Computed values

[DFT (LDA)] Ga₃P₂As (Pmn2₁), Si at the As position, 1 out of 4: calculated largest gap near EF = 0.678 eV, calculated energy gap between occupied and unoccupied states = 0.000 eV
[DFT-r2SCAN] Zr₂RuGa₃ intermetallic (P6₃/mmc), (101̄0) surface plane, film thickness 13.5 Å: surface energy = 1.58 J/m²
[DFT-PBEsol] Hf₂TiN (hafnium titanium nitride) (Immm): average DOS within approximately ±0.2 eV of the Fermi level = 0.610 states/eV per atom, average vF = 3.313 10⁵ m/s, shear modulus (VRH average) = 85.17 GPa, isotropic Young's modulus in the Voigt–Reuss–Hill (VRH) scheme = 218.0 GPa, Poisson's ratio (Voigt–Reuss–Hill average) = 0.280, polycrystalline longitudinal sound velocity = 5.046 km s⁻¹
[r2SCAN+SOC] ε-Au₃In(001) slab, film thickness 10.3 Å: workfunction = 4.92 eV
[MS-B86bl] Sc5InAl2 (I4/mcm), neutral In-on-Sc antisite (12-fold site), 32-atom cell: average DOS within approximately ±0.4 eV of the Fermi level = 0.938 states/eV per atom
[DFT-HSE06] Ti₁₅Te₁₀Br₂ (P1̄), long dopant–dopant distance (remark: doubtful: it includes the strain energy of another functional's geometry): pair interaction energy (negative = attractive) = -0.051 eV
[r2SCAN+rVV10] TiMo₃Se₄Te₄ (P3m1), Bi at the Se position (site 2 of 4), 1 out of 12: calculated energy gap between occupied and unoccupied states = 0.000 eV
[DFT-HSE06] wolframite-type GaTaO₄ (P2/c), S at the O position (next to 1 Ga and 2 Ta), 6.25% S doping: cell parameter a = 4.680 Å, unit-cell edge length b = 5.668 Å, unit-cell parameter c = 5.023 Å, avg. dopant–NN distance (3 neighbors) = 2.307 Å, change in cell volume per atom = 4.723 %
[DFT (LDA)] Al₂SiSe(110) slab (I4̄2d), film thickness 8.0 Å: VBM depth below vacuum = 5.26 eV
[RPA@r2SCAN] WNi₂Co intermetallic (Ama2) (remark: doubtful: it includes the strain energy of another functional's geometry): ΔEf = 0.03 eV atom⁻¹
[r2SCAN+rVV10] IrCuIn₄ intermetallic (P4/mmm), neutral vacant Ir site, 24 atoms/cell: average DOS within approximately ±0.4 eV of the Fermi level = 0.418 states/eV per atom
[DFT-r2SCAN] MgTiAu4 (P4/mmm), (110) surface, 4.8 Å film: average DOS within approximately ±0.2 eV of the Fermi level = 0.867 states/eV per atom
[DFT-HSE06] Mo6CoPt (P4/mmm), neutral C interstitial, 32-atom cell, from the pure elements (remark: doubtful: it includes the strain energy of another functional's geometry): E_form = -0.94 eV
[DFT-PBEsol] Zr₅AlPb₂ intermetallic (I4/mcm), (101) surface plane, film thickness 7.4 Å: workfunction = 3.64 eV
[DFT-r2SCAN] Au₃Sn₂Sb (gold tin antimonide) (C2/c): cell volume per atom = 25.3 Å^3/atom
[DFT (LDA)] ZrTiPd2 (P4/mmm), (110) surface, 6.5 Å film (remark: doubtful: it includes the strain energy of another functional's geometry): surface energy = 1.94 J/m²
[DFT-HSE06] ZrTiAg intermetallic (P4/nmm), (110) surface plane, film thickness 9.8 Å: average DOS within approximately ±0.2 eV of the Fermi level = 0.792 states/eV per atom
[rVV10] CaMnIrGe₂ (calcium manganese iridium germanide) (I4̄m2), (100) surface plane, film thickness 6.0 Å: workfunction = 4.02 eV
[DFT (LDA)] MgBi2Te4 (R-3m), sheet, 1 layer (remark: doubtful: it includes the strain energy of another functional's geometry): ΔEf = -0.35 eV atom⁻¹
[DFT-r2SCAN] NbPt₂ intermetallic (I4/mmm), (110) surface plane, film thickness 4.8 Å: workfunction = 4.70 eV
[PET-OMAD-S (machine-learned potential)] RbSiH₃(110) slab (P2₁/m), film thickness 14.0 Å: surface energy = 0.15 J/m²
[DFT-r2SCAN] HfRhPtZn intermetallic (I4̄m2), Au at the Pt position, 1 out of 8: cell parameter a = 4.129 Å, unit-cell parameter c = 7.322 Å, avg. dopant–NN distance (12 neighbors) = 2.832 Å, change in cell volume per atom = 0.403 %
[DFT-r2SCAN] Zr₃S (zirconium sulfide) (P1), neutral Ar interstitial, 32 atoms/cell: average DOS within approximately ±0.4 eV of the Fermi level = 0.711 states/eV per atom
[PBEsol+DMFT] TiCoSi4 (R-3m): largest persistent d-electron local moment in the paramagnet = 0.097 Bohr magnetons, largest instantaneous d-shell moment m_inst = 1.627 Bohr magnetons, mass enhancement m*/m = 1.120
[DFT-r2SCAN] InGaAlP3 (Cc), (010) surface, 11.9 Å film: surface energy = 0.91 J/m²
[r2SCAN+D3(BJ)] ordered InP₀.₂₅Sb₀.₇₅(112̄0) slab (R3m), film thickness 9.0 Å (remark: doubtful: it includes the strain energy of another functional's geometry): surface energy = 0.53 J/m²
[SevenNet-0 (machine-learned potential)] Sc₂Zr₂O₇ (scandium zirconium oxide) (C2/m): ΔEf = -3.34 eV atom⁻¹
[r2SCAN+SOC] ordered In₀.₆₂₅Al₀.₃₇₅P₀.₁₂₅Sb₀.₈₇₅ (Pm), neutral vacant In site (site 5 of 5), 32-atom simulation cell, with respect to the elemental phases (remark: doubtful: it includes the strain energy of another functional's geometry): E_form = 2.41 eV
[DFT-PBEsol] Ru₂RhPt intermetallic (P4mm), (110) surface plane, film thickness 7.6 Å: workfunction = 5.25 eV
[DFT-r2SCAN] ordered Ga₀.₁₂₅Al₀.₈₇₅As₀.₅Sb₀.₅ (R3m): calculated largest gap near EF = 0.871 eV, calculated energy gap between occupied and unoccupied states = 0.871 eV
[HISS] BaMg₅Pt₂ intermetallic (Immm), (010) surface plane, film thickness 12.2 Å: workfunction = 3.09 eV
[DFT-HSE06] CsCrSe2 (R-3m), Cl substituting for Se, 1 in 14 (remark: doubtful: it includes the strain energy of another functional's geometry): substitution energy = -0.14 eV